DFT results

compound  symmetry  theory  result
Ti3As2  Pnma, No. 62  DFT (r2SCAN)  mean Bader charge (Ti) 1.17 e; mean Bader charge (As) -1.75 e
HfTaN  P4/nmm, No. 129  DFT (r2SCAN)  mean Bader charge (Hf) 1.90 e; mean Bader charge (Ta) 0.06 e; mean Bader charge (N) -1.95 e
Y2MnCoSi2  P-4m2, No. 115  DFT (r2SCAN)  mean Bader charge (Y) 1.53 e; mean Bader charge (Mn) 0.28 e; mean Bader charge (Co) -0.45 e; mean Bader charge (Si) -1.45 e
SnSbTe4  C2/m, No. 12  r²SCAN+rVV10  mean Bader charge (Sn) 0.72 e; mean Bader charge (Sb) 0.51 e; mean Bader charge (Te) -0.31 e
CuAg9  Pmmm  DFT (r2SCAN)  mean Bader charge (Cu) 0.11 e; mean Bader charge (Ag) -0.01 e
Sc2FeCu  P4/mmm, No. 123  DFT (r2SCAN)  mean Bader charge (Sc) 1.41 e; mean Bader charge (Fe) -1.44 e; mean Bader charge (Cu) -1.37 e
Cr3S4  P6_3/m, No. 176  DFT (r2SCAN)  mean Bader charge (Cr) 1.32 e; mean Bader charge (S) -0.99 e
Rb2Sc2ZrS6  C2/m, No. 12  r²SCAN+rVV10  mean Bader charge (Rb) 0.82 e; mean Bader charge (Sc) 1.88 e; mean Bader charge (Zr) 2.23 e; mean Bader charge (S) -1.27 e
Rb2PbGe2S6  C2/c, No. 15  r²SCAN+rVV10  mean Bader charge (Rb) 0.84 e; mean Bader charge (Pb) 1.11 e; mean Bader charge (Ge) 1.42 e; mean Bader charge (S) -0.94 e
magnesium metaphosphate (MgP2O6)  C2/c, No. 15  DFT (r2SCAN)  mean Bader charge (Mg) 1.79 e; mean Bader charge (P) 3.90 e; mean Bader charge (O) -1.60 e
BaGa2As2  P2/m  r²SCAN+rVV10  mean Bader charge (Ba) 1.30 e; mean Bader charge (Ga) 0.48 e; mean Bader charge (As) -1.13 e
PbMgOsO6  P312  DFT (r2SCAN)  mean Bader charge (Pb) 1.66 e; mean Bader charge (Mg) 1.76 e; mean Bader charge (Os) 2.90 e; mean Bader charge (O) -1.05 e
Na2PuZr2Te6  C2/m  r²SCAN+rVV10  mean Bader charge (Na) 0.85 e; mean Bader charge (Pu) 1.49 e; mean Bader charge (Zr) 1.78 e; mean Bader charge (Te) -1.13 e
Zr5Pb3Sn  P6_3/mcm, No. 193  DFT (r2SCAN)  mean Bader charge (Zr) 1.10 e; mean Bader charge (Pb) -1.46 e; mean Bader charge (Sn) -1.11 e
C11H10Cl2N4OZn  Fdd2  r²SCAN+rVV10  mean Bader charge (Zn) 1.19 e; mean Bader charge (C) 0.45 e; mean Bader charge (O) -1.26 e; mean Bader charge (N) -1.34 e; mean Bader charge (H) 0.18 e; mean Bader charge (Cl) -0.69 e
TiNi4Pt  P6/mmm, No. 191  DFT (r2SCAN)  mean Bader charge (Ti) 1.55 e; mean Bader charge (Ni) -0.15 e; mean Bader charge (Pt) -0.95 e
ScMoC2  R-3m  DFT (r2SCAN)  mean Bader charge (Sc) 1.70 e; mean Bader charge (Mo) 1.58 e; mean Bader charge (C) -1.64 e
Sc12Ni6Ge  Im-3, No. 204  DFT (r2SCAN)  mean Bader charge (Sc) 1.26 e; mean Bader charge (Ni) -1.95 e; mean Bader charge (Ge) -2.46 e
Cu2NiSbS4  I-42m, No. 121  DFT (r2SCAN)  mean Bader charge (Cu) 0.56 e; mean Bader charge (Ni) 0.62 e; mean Bader charge (Sb) 1.32 e; mean Bader charge (S) -0.77 e
CeHg3  P63/mmc  DFT (r2SCAN)  mean Bader charge (Ce) 1.53 e; mean Bader charge (Hg) -0.51 e
Tl3BiSb2Te6  C2/m, No. 12  r²SCAN+rVV10  mean Bader charge (Tl) 0.43 e; mean Bader charge (Bi) 0.81 e; mean Bader charge (Sb) 0.66 e; mean Bader charge (Te) -0.57 e
Ca3Ni2Si4  C2/m, No. 12  DFT (r2SCAN)  mean Bader charge (Ca) 1.41 e; mean Bader charge (Ni) -0.97 e; mean Bader charge (Si) -0.57 e
TiTaWRh  F-43m, No. 216  DFT (r2SCAN)  mean Bader charge (Ti) 1.39 e; mean Bader charge (Ta) 0.96 e; mean Bader charge (W) -0.94 e; mean Bader charge (Rh) -1.40 e
V2RuIr  Immm, No. 71  DFT (r2SCAN)  mean Bader charge (V) 1.16 e; mean Bader charge (Ru) -0.83 e; mean Bader charge (Ir) -1.49 e